Computed values

PdAuCu<sub>2</sub>Sn<sub>2</sub> [Cmmm] by PBE -> theoretical band gap 0.0 eV